According to rev-vdW-DF2, atomic H adsorbed on Ru(0001) precovered with 1.9 dmpd per nm² (1.59 nm² cell, dmpd: 2,4-dimethylpentadienyl) (remark: this method missed its lab check on clean surfaces; the clean surface's cell may differ in width) has a change in adsorption energy from the clean surface (positive if weaker) of 0.15 eV.
According to optB88-vdW//rev-vdW-DF2, Mo(CH2CHCH2)Cp(CO)2 adsorbed on Mo(110) precovered with 1.7 (Cp) per nm² (1.75 nm² cell) (remark: the same calculation in rev-vdW-DF2 missed its lab check on clean surfaces; an adsorbed state may be short-lived; it may split as it lands) has a change in adsorption energy from the clean surface (positive if weaker) of 0.03 eV.
At the optB88-vdW//rev-vdW-DF2 level, Co(tmeda)Cl adsorbed on Co/Si-terminated CoSi(100) precovered with 15.4 Si per nm² (1.56 nm² cell, tmeda: tetramethylethylenediamine) (remark: the same calculation in rev-vdW-DF2 missed its lab check on clean surfaces; the surface itself rearranges; an adsorbed state may be short-lived; the layer is metastable; it binds differently on the clean surface) shows a change in adsorption energy from the clean surface (positive if weaker) of 0.29 eV.
According to optB88-vdW//rev-vdW-DF2, atomic H adsorbed on Ir(111) precovered with 1.9 (MeCp) per nm² (1.61 nm² cell) (remark: the same calculation in rev-vdW-DF2 missed its lab check on clean surfaces; the clean surface's cell may differ in width) has a change in adsorption energy from the clean surface (positive if weaker) of 0.06 eV.
At the rev-vdW-DF2 level, atomic hydrogen adsorbed on rhodium (111) with CO preadsorbed at 5.7 per nm² (1.57 nm² cell) (remark: this method missed its lab check on clean surfaces; the clean surface's cell may differ in width) shows a change in adsorption energy from the clean surface (positive if weaker) of -0.05 eV.
According to r²SCAN+rVV10//rev-vdW-DF2, TiI₄ on Si-terminated C54 TiSi₂(111) with 10.3 preadsorbed Cl atoms per nm² (1.36 nm² cell) (remark: the same calculation in rev-vdW-DF2 missed its lab check on clean surfaces; the surface itself rearranges; the layer rearranges into a lower form than its reference; it may split as it lands; an adsorbed state may be short-lived; the layer has a lower arrangement that the search missed; may include a further rebuilding of the surface; it binds differently on the clean surface) has a change in adsorption energy from the clean surface (positive if weaker) of 0.83 eV.
According to rev-vdW-DF2, Ni(CH2CHCH2)Cp adsorbed on Ni/Si-terminated NiSi(111) precovered with 13.0 Si per nm² (1.16 nm² cell) (remark: this method missed its lab check on clean surfaces; it binds differently on the clean surface) has a change in adsorption energy from the clean surface (positive if weaker) of 1.27 eV.
At the RPBE//rev-vdW-DF2 level, atomic Al adsorbed on Al-terminated θ-CuAl2(001) precovered with 2.7 dmap per nm² (1.83 nm² cell, dmap: 1-dimethylamino-2-propoxide) (remark: the same calculation in rev-vdW-DF2 missed its lab check on clean surfaces; the surface itself rearranges; the search may have missed a lower arrangement of the layer; the clean surface's cell may differ in width) shows a change in adsorption energy from the clean surface (positive if weaker) of 0.25 eV.